DFT results

| Compound | Space group | Method | Formation energy [eV per atom] | experiment |
|---|---|---|---|---|
| tetragonal WSi2 | I4/mmm | r2SCAN | -0.31 | formation enthalpy -92 kJ/mol (MoSi2-type, C11b, 298 K) |
| triclinic F36 Mo1 Y11 | P1, no. 1 | r2SCAN | -4.27 | - |
| orthorhombic Ba1 Te4 Tm2 | Pnma, no. 62 | r2SCAN | -1.81 | - |
| orthorhombic Ba1 Cu1 Nd1 Te3 | Cmcm, no. 63 | r2SCAN | -1.49 | - |
| triclinic Au1 Hf6 Mo11 O48 | P1, no. 1 | r2SCAN+rVV10 | -2.37 | - |
| Ga9As8N | P1 | r2SCAN | -0.39 | - |
| orthorhombic C1 N1 Ti4 | Imma, no. 74 | r2SCAN | -1.07 | - |
| Nb₂InC MAX phase | - | r2SCAN | -0.53 | - |
| orthorhombic As1 O2 Tl1 | Pbcm, no. 57 | r2SCAN+rVV10 | -1.15 | - |
| SnHPO3 | Cc | r2SCAN+rVV10 | -1.67 | - |
| Mo2AlSi3 | P4mm | r2SCAN | -0.41 | - |
| RbInTe2 | I4/mcm | r2SCAN | -0.91 | - |